First-principles data

BaZnCl4 (No. 52) by hybrid DFT (HSE06) => calculated Eg^dir 6.17 eV, density ρ 3.24 g/cc, energy above the convex hull of competing phases -5 meV per atom
SmB6O8[B(OH)3](OH)5 (P-1) by hybrid DFT (HSE06) (remark: 4f levels left out) => calculated Eg^dir 7.82 eV